{"compound": "Be1 V54", "space_group": "P4/mmm", "system": "non-spin-polarized", "method": "DFT-r2SCAN", "calculated energy band gap [eV]": 0.00}